Simulation summary

A neutral In antisite on the As site (In_As) in ZB indium(III) arsenide (32-atom supercell) was studied in DFT-PBEsol (remark: doubtful: the moment doesn't fit the electron count, so bands are partly filled on this k-mesh), where its net spin moment of the cell equals 0.963 μB and its largest spin moment on one atom equals 0.083 μB.
Within r2SCAN+rVV10, Pb substituting for Al in CoAl3 (Pm-3m) (1 in 24) is found to have a density of states within about 0.4 eV of the Fermi level of 0.402 states/eV per atom.
ordered In₀.₆₂₅Ga₀.₃₇₅P₀.₃₇₅Sb₀.₆₂₅ (No. 6) was studied in DFT-PBEsol, where its energy of formation equals -0.09 eV/atom.
A Mn dopant on a Co site (Mn_Co) in CoWP (No. 62) (substituted fraction x = 1/8) was studied in DFT-PBE, where its lattice constant a equals 5.806 Å, its lattice constant b equals 3.749 Å, its lattice constant c equals 6.741 Å, its mean distance from the doped site to its 4 nearest neighbours equals 2.261 Å and its change in volume per atom equals 0.112 %.
ordered In₀.₄Al₀.₂Ga₀.₄As (No. 1) was studied in PBE+D3(BJ) (remark: doubtful: it includes the strain energy of another functional's geometry), where its energy of formation equals -0.27 eV/atom.
Within DFT-PBEsol, CoAg (P-6m2) is found to have an energy of formation of 0.47 eV/atom.
An Y dopant on a Th site (Y_Th) in ThBiSe (No. 129) (substituted fraction x = 1/8) was studied in r2SCAN+SOC (remark: doubtful: it includes the strain energy of another functional's geometry), where its substitution energy equals -0.56 eV.
Within DFT (LDA), a nanosheet of ordered Zr₀.₅Ti₀.₅SeTe (No. 6) (number of layers: 3) (remark: doubtful) is found to have a density of states within about 0.2 eV of the Fermi level of 0.290 states/eV per atom.
The (110) surface of half-Heusler ScAuSn (F-43m) (20.7 Å film) was studied in DFT-r2SCAN, where its surface energy equals 1.46 J/m2.
Within DFT (LDA), the (100) surface of TiRuO4 (P-421m) (7.0 Å film) is found to have a density of states within about 0.2 eV of the Fermi level of 0.769 states/eV per atom.
A (010) film of ScInN2 (about 9 Å thick, with Y for the outermost Sc) was studied in DFT-PBEsol, where its theoretical smallest direct gap equals 1.980 eV.
The (11-20) surface of CdZnS2 (R3m) (3.9 Å film) was studied in DFT-HSE06, where its electron affinity equals 3.20 eV.
Within DFT-PBEsol, a neutral Be antisite on the Au site (Be_Au) in B20 AuBe (32-atom supercell) is found to have a density of states within about 0.4 eV of the Fermi level of 0.202 states/eV per atom.
The (10-10) surface of CuAl3 (P-3m1) (9.7 Å film) was studied in WC (remark: doubtful: it includes the strain energy of another functional's geometry), where its surface energy equals 0.72 J/m2.
Within DFT-PBEsol, the (0001) surface plane of Ru₃Ga (No. 194) (8.6 Å thick film) is found to have a density of states within about 0.2 eV of the Fermi level of 1.368 states/eV per atom.
Within MACE-MPA-0+D3(BJ) (machine-learned potential), WSSe (No. 164) is found to have a volume of 18.9 Å³/atom.
Within DFT (LDA), the (110) surface of LiBi (P4/mmm) (11.8 Å film) is found to have a density of states within about 0.2 eV of the Fermi level of 0.381 states/eV per atom.
BaSrZrRuO₆ (No. 216) was studied in MACE-MPA-0 (machine-learned potential), where its volume equals 14.0 Å³/atom.
Within PBE+D3(BJ), a sheet of Ga2SeS (P63mc) (2 layers) is found to have a cleavage energy of 0.30 J/m2.
The (101) surface of beta-Sn (I41/amd) (11.3 Å film) was studied in DFT-PBE, where its surface energy equals 0.37 J/m2. Experiment gives Sn (I41/amd) a mean surface energy of 0.685 J/m² (in Sn vapour, wire stretching).
ordered Sc₀.₆₂₅Al₀.₂₅In₀.₁₂₅N (No. 35) was studied in DFT-PBEsol, where its density equals 4.888 g/cm³, its mean distance to the nearest neighbour equals 2.157 Å, its lattice constant a equals 6.221 Å, its lattice constant b equals 8.885 Å, its lattice constant c equals 6.214 Å and its mean distance from Al to its 6 nearest neighbours equals 2.160 Å.
Within PW91, the (100) surface of IrPtGeSi (Pmn21) (7.2 Å film) (remark: doubtful: it includes the strain energy of another functional's geometry) is found to have a surface energy of 1.75 J/m2.
CoCuSi2 (Pmc21) was studied in MACE-MPA-0 (machine-learned potential) (remark: doubtful: it relaxed to a cell whose proportions differ from the given one's by over 8%), where its lowest optical phonon at the zone centre (negative if imaginary) equals 120.1 cm⁻¹.
The (11-20) surface plane of TiNbC₂ (No. 166) (7.7 Å thick film) was studied in DFT-PBEsol, where its surface energy equals 3.68 J/m2.